Simulation summary

We ran r2SCAN-D4//ωB97X-D3(BJ) on the gas-phase formation of Hf(CH₃O)₃Cl and Al(CH₃O)Cl₂ from Hf(CH₃O)₄ and AlCl₃ via ligand exchange (remark: not checked against measurements) and found that its reaction enthalpy at 298 K is -23.7 kJ/mol. We ran LAK on r2SCAN geometries on an In atom (neighbours O at 2.07, 2.09, 2.11, 2.20 and 2.23 Å; nearest metal In at 3.21 Å; 5.32 Å from the defect) at an O vacancy holding one H (charge 0; as H on metal; the missing O was bonded to 2 In and 2 Zn; nearest metals Zn at 2.0 Å, In at 2.1 Å, In at 2.1 Å, Zn at 3.2 Å and Zn at 3.5 Å) in amorphous indium gallium zinc oxide with an atomic ratio of In:Ga:Zn = 5:1:3 (remark: a learned potential made the glass; it may ionize in a larger cell; this form is never the stable one in HSE06) and found that its net s spin on the atom (in its PAW sphere) is 0.003 electrons, its net p spin on the atom (in its PAW sphere) is 0.001 electrons and its net d spin on the atom (in its PAW sphere) is 0.001 electrons. When the band of the Si-H stretch of SiH bonded to four Mo (one mode per cell) at the reacting site before the step SiH2* → SiH* + H* (earlier: SiH4 dissociates at its bond to H, then the fragment gives H to the face) on Mo(110) (clean) (cell area 1.1 nm²) is calculated with GGA-PBEsol (remark: not checked against measurements), the infrared intensity (per cell, field normal to the surface) is 28 km/mol. We ran RPBE on r2SCAN geometries on potassium diffusion by exchange with a vacancy in Ir (iridium) [Fm3̄m] (substituting for Ir, as a complex with a vacant Ir site) (remark: not checked against measurements) and found that its migration barrier (in all three dimensions) is 2.36 eV, its top of the highest hop in which the guest moves (above the lowest guest-vacancy pair) is 0.17 eV and its solute-vacancy binding energy (positive if they attract) is 0.73 eV.